PBEsol on HSE06 geometries run on monoclinic ZrO2 [P21/c], substitutional Co impurity at the Zr site, charge +1, spin 2, about C1 symmetry, nucleus: Co with 6 O at 1.73 to 2.19 Å, part of the defect and with the most spin (remark: not checked against measurements; a lower, rearranged state exists; the ground state is unsure; another electronic state than HSE06's) finished: e²Qq/h (⁵⁹Co) = 88.8 MHz